First-principles data

Formula  Space group  System  Theory  Remark  Result  observed
InGa$_2$Al$_2$Sb$_5$  R3m, no. 160  (11-20) slab, 4.4 Å thick film  PBEsol  -  electron affinity 3.8 eV  -
Ga$_2$NAs  P3m1, no. 156  -  r²SCAN  doubtful: it includes the strain energy of another functional's geometry  formation energy -0.2 eV/atom  -
CdHgSeTe  R3m  Br substituting for Se, 1 in 7  PBEsol  -  substitution energy -0.2 eV  -
FeB-type TiSi  Pnma  -  PET-OMat-S (machine-learned potential)  -  volume 15 Å³/atom  -
Si$_5$Ge$_3$  P-43m, no. 215  -  PBEsol  -  bulk modulus 85 GPa  -
TiGeSi  C2/c  (010) surface, 8.4 Å film  PBE  doubtful: it includes the strain energy of another functional's geometry  surface energy 1.4 J/m2  -
rutile vanadium dioxide  P4$_2$/mnm, no. 136  -  PBEsol  -  density of states within about 0.2 eV of the Fermi level 0.517 states/eV per atom; spin polarisation near the Fermi level 91.14 %; largest spin moment on one atom 1.033 μB  -
GaAl$_3$O$_6$  R3, no. 146  -  PBE  -  volume 9 Å³/atom  -
tantalum disilicide  I4/mmm, no. 139  (001) slab, 4.1 Å thick film  PBEsol  -  mean distance to the nearest neighbour 2.507 Å; distance between the film's outermost nuclei 2.455 Å; shortest distance between two atoms 2.455 Å  -
rock-salt lithium chloride  Fm-3m, no. 225  (001) slab, 15.4 Å thick film  HSE06@PBE  -  computed band gap 7.1 eV  bulk LiCl (Fm-3m): band gap = 9.33 eV
magnesium metasilicate perovskite  -  (001) slab, 9.5 Å thick film  LDA  -  computed band gap 3.6 eV  bulk MgSiO3 (enstatite, Pbca): band gap = 8.8 eV (300 K, normal-incidence specular reflectance)
delafossite LaCuO$_2$  -  -  HSE06  -  computed band gap 4.0 eV  -
Pt$_2$Pd$_6$SiGe$_7$  Cm, no. 8  -  PBE  doubtful: it includes the strain energy of another functional's geometry  energy of mixing from PtPd3Si4 and PtPd3Ge4 in the Cmc21 structure 2.416 meV/atom  -
Nb$_2$SC MAX phase  P6$_3$/mmc, no. 194  neutral native C interstitial (C$_{\mathrm{i}}$), 32 atoms per supercell  TPSS  -  density of states within about 0.4 eV of the Fermi level 0.394 states/eV per atom  -
In$_4$GaSb$_2$As$_3$  Cm, no. 8  -  PBE  doubtful: it includes the strain energy of another functional's geometry  formation energy -0.2 eV/atom  -
cubic cobalt diselenide  -  (001) slab, 11.7 Å thick film  r²SCAN  -  density of states within about 0.2 eV of the Fermi level 0.244 states/eV per atom; spin polarisation near the Fermi level 99.18 %; largest spin moment on one atom 1.123 μB  -